## diamond-cubic Ge, substitutional gallium dopant paired with a substitutional indium dopant, net spin 1 μB at charge -1 and 0 μB at charge -2
DFT-r2SCAN results
remark: a lower electronic state was found; the pair isn't bound at some charges; such energies were too low in their lab check
vertical PL energy, conduction band electron captured by the defect at q = -1: 0.06 eV
vertical excitation energy from the VBM to the defect level, initial charge state -1: 0.39 eV

## ferroelectric Pca2_1 HfO$_{2}$(001) film sandwiched between Ti-terminated TiN(111) electrodes under short-circuit conditions, 8 cation planes thick, rock-salt TiN strained to fit the film, abrupt single-domain model, polarization counted from cubic fluorite, with 1/2 O removed and 1/2 F added for each outermost cation at its top interface, polarized away from the top interface
r2SCAN+rVV10 results
remark: not checked against measurements
bulk-normalized out-of-plane polarization at the film's midplane: 98 %

## a-SiO$_{2}$ on a-InGaZnO$_{4}$ (model 2), O atom (bonded to 1 C at 1.24 Å and 1 Zn at 1.97 Å with an angle of 144°; bonded to the added C; 4.6 Å into the amorphous InGaZnO4 from the interface) at C on O's site with added F (charge +5; 4.4 Å into the amorphous InGaZnO4 from the interface) in a stack
HSE06 ΔSCF results
remark: atoms' shifts narrowly missed their lab check; one small model of the interface; includes a wider rearrangement of the stack; an unsure alignment; atoms move off their sites
ΔE$_{B}$(O 1s) relative to the same atom in the defect-free system: 2.27 eV

## amorphous oxide of In and Zn in the atomic ratio 5:1, O atom (bonded to 2 In and 1 Zn; to 2 In and 2 Zn without the defect; 2.74 Å from the defect) at an O vacancy holding one H (charge +1; as H on metal; the missing O was bonded to 4 In; nearest metals In at 2.0 Å, In at 2.3 Å, In at 2.5 Å, In at 2.9 Å and Zn at 3.4 Å)
HSE06 on r2SCAN geometries results
remark: such values missed their lab check; a learned potential made the glass
C_Q (e²qQ/h) of ¹⁷O: 4.72 MHz